Calculated properties

Crystal & Space group & Method & Enthalpy of formation [eV per atom] \\
\hline
Co5Al4 & I4/mmm & r2SCAN meta-GGA & -0.4 \\